Simulation summary

| formula | symmetry | case | functional | remark | formation energy [eV/atom] |
|---|---|---|---|---|---|
| ZnCdO$_2$ | P3m1 | - | GGA-PBE | - | -1.18 |
| AuMgNa$_4$ | I422 | - | WC | - | -0.10 |
| Sn$_5$Ge$_3$ | Cm | ordered Cm structure with 75% unlike-atom pairs | r2SCAN+D3(BJ) | doubtful: it includes the strain energy of another functional's geometry | 0.06 |
| AlBNAs | R3m | - | PET-OMAD-S (machine-learned potential) | - | -0.61 |